r2SCAN predicts that a N interstitial defect in alpha-aluminum(III) oxide (charge -3) has a separation between the nitrogen atom and each of its 2 nearest aluminum atoms of 1.85 angstrom, a radial force constant k_r between N and each of its 2 nearest Al neighbours of 11.1 eV/Å², a distance between N and its 3rd closest Al neighbor of 1.88 angstrom, a N–Al bond-stretching force constant k (3rd closest Al atom) of 8.9 eV/Å², an interatomic distance r(N–Al) to the 4th closest Al atom of 1.92 angstrom and a spring constant along the line from nitrogen to the 4th closest aluminum atom of 6.2 eV/Å².